Crystal & Space group & Method & Enthalpy of formation [eV per atom] \\
\hline
NiNb$_{3}$C & Cmcm & DFT (r2SCAN) & -0.40 \\